## rhombohedral ordered Al$_{0.5}$In$_{1.5}$O$_3$ (R3, rhombohedral)
GGA-PBE results
B$_0$: 163 GPa